First-principles data

crystal & symmetry & case & functional & remark & result \\
\hline
amorphous In-Ga-Zn oxide (In:Ga:Zn = 10:1:1) & - & O atom (bonded to 2 In, 1 Ga and 1 Zn; 2.43 Å from the defect) at interstitial H (charge -1; as H on metal; nearest metals In at 1.9 Å, In at 1.9 Å, In at 2.4 Å, Zn at 2.7 Å and In at 3.0 Å) & LAK on r2SCAN geometries & such values missed their lab check; a learned potential made the glass; usually not the lowest form at this charge & ¹⁷O C_Q 2.13 MHz \\
scission of CH2N* into HCN* and H* on the (100) face of the δ phase of Ni2Si terminated by Ni (axes b < a < c) & - & - & r2SCAN+rVV10//rev-vdW-DF2 & the same calculation in rev-vdW-DF2 missed its lab check & forward activation barrier from the adsorbed reactant 0.70 eV \\
amorphous Si3N4 with 4.3 NH2 and 4.3 NH per nm² & - & reaction N-H* + Si(nPr)(OMe)3 → N-Si(nPr)(OMe)2* + MeOH (Si(nPr)(OMe)3 = trimethoxy(propyl)silane), 1.16 nm² cell, gas at 10 Pa & transition-state theory on rev-vdW-DF2//r2SCAN+rVV10 & not checked against measurements; its edge-sharing tetrahedra may be unusually reactive; one patch of a glass that a learned potential made; the slab has a lower form & −kB d ln k_des/d(1/T) of the gaseous product at 250 °C 0.37 eV; log10[k_des(product) (s⁻¹)] at 250 °C 11.9 \\
amorphous phase of In-Ga-Zn-O with 2:3:1 cation stoichiometry & - & In atom (neighbours O at 2.10, 2.17, 2.23 and 2.36 Å; H at 1.80 Å; nearest metal Ga at 3.17 Å; 1.8 Å from the defect) at an O vacancy holding one H (charge 0; as H on metal; the missing O was bonded to 1 In, 1 Ga and 1 Zn; nearest metals In at 1.9 Å, Zn at 2.1 Å, Ga at 2.3 Å, In at 3.3 Å and In at 3.4 Å) & r2SCAN & a learned potential made the glass; it may ionize in a larger cell; this form is never the stable one in HSE06 & local s spin magnetization inside the PAW sphere -0.011 electrons; p-orbital spin population in the atom's PAW sphere 0.002 electrons; d-orbital spin population in the atom's PAW sphere 0.011 electrons \\
amorphous phase of InGaZnO4 (270 K/ps quench) & - & O atom (neighbours Ga at 1.84 Å (which has 4 O), Zn at 2.01 Å (4 O), Zn at 2.08 Å (4 O), Zn at 2.10 Å (4 O); 2.9 Å from the defect) at interstitial H (charge -1; as H on metal; nearest metals Zn at 1.6 Å, In at 1.9 Å, Zn at 2.9 Å, In at 3.1 Å and Ga at 3.2 Å) & LAK on r2SCAN geometries & such values missed their lab check; a learned potential made the glass; usually not the lowest form at this charge; the sign means little, as η is near 1 & ¹⁷O C_Q 2.29 MHz; asymmetry ηQ of the quadrupole coupling tensor 1 \\
alpha-quartz SiO2 & P3221 & As on Si's site next to a vacancy of O, net spin 1 μB at charge +2 and 0 μB at charge +1, in a metastable form at charge +1 & r2SCAN & it has rearranged away from the named sites; an unsure charge correction; such energies were too low in their lab check & vertical emission energy for radiative capture of an electron by the defect in charge state +2 5.10 eV; vertical optical transition energy for hole ionization at q = +2 1.51 eV \\
isolated system of one neutral boron atom and one neutral lead atom & - & ΔE = E_pair − ΣE_atom, lowest electronic state identified & scalar-relativistic r2SCAN & not checked against measurements & interaction energy at a separation of 0.5 Å 692.9 eV; interaction energy at a separation of 0.6 Å 398.5 eV; interaction energy at a separation of 0.7 Å 234.8 eV \\
2H polytype of WSe2 (P63/mmc) with niobium replacing 12.5% of the tungsten (2.0×10²¹ dopant atoms per cm³) & - & bulk layered compound, periodic impurities in the neutral charge state, lattice vectors from r2SCAN+rVV10 before doping, SOC off & HSE06 on r2SCAN+rVV10 geometries & this method missed its lab check & computed Δ(EC − EV) on doping for the host-like band edges -0.173 eV \\
Sn(NMe2)4 adsorbed on chlorinated rutile TiO2(110), with 2.6 terminal Cl and 2.6 bridging Cl per nm² & - & coverage 0.87 per nm², intact & r2SCAN+rVV10 & the gap nearly closes, so it's sensitive to the cell and method; a bond of the surface opens & shortest N_ads–Ti_surf bond distance 2.15 Å; largest change in Sn-N bond length on adsorption 0.188 Å; largest change in C-N bond length on adsorption 0.042 Å; largest change in C-H bond length on adsorption -0.010 Å \\
hydroxylated α-Al2O3(1-102) (4.1 terminal OH/nm², 4.1 bridging OH/nm²) & - & surface O atom (bonded to 3 Al, and to Hf of the adsorbate; 1.3 Å below the adsorbate-free surface's top heavy atom) beside the adsorbed product of the step O-H* + HfCl4 → O-HfCl3* + HCl, surface concentration Γ = 0.82 nm⁻² & r2SCAN+rVV10 & the product may have lower forms & smallest bond length d(O–Al) 1.87 Å; O-Al bond length (max) 1.96 Å; length of the O-Hf bond to the adsorbed species 2.06 Å \\
4H-silicon carbide & - & C self-interstitial, 4H polytype, charge -1, spin 1/2, about Cs symmetry, nucleus: C with 1 C at 1.43 Å and 3 Si at 1.78 to 2.03 Å, part of the defect, 1.43 Å from the atom with the most spin & HSE06 & - & A_iso(¹³C) -6.49 MHz; anisotropic ¹³C HFC A_aniso (A∥ = A_iso + 2A_aniso) 11.4 MHz; integrated spin magnetization in the atom's Voronoi volume 0.088 electrons; integrated s spin density inside the atomic PAW sphere 0.001 electrons; p-orbital spin population in the atom's PAW sphere 0.050 electrons \\
Ru (0001), bare & - & reaction Ru(dmbd)(CO)3 → C9H9O3Ru* + H* (by C-H scission; Ru(dmbd)(CO)3 = tricarbonyl(2,3-dimethylbutadiene)ruthenium) at a full inhibitor layer of ethanol (bound by EtOH → C2H5O* + ½ H2; 5.7 per nm²), at a gas pressure of 10 Pa, in a 1.57 nm² simulation cell & transition-state theory on optB88-vdW//r2SCAN+rVV10 & not checked against measurements; an unconfirmed saddle; the inhibitors move aside, over an unknown barrier; with estimated vibrations & log10[k(250 °C)/s⁻¹] for the adsorbed precursor state reacting -6.8 \\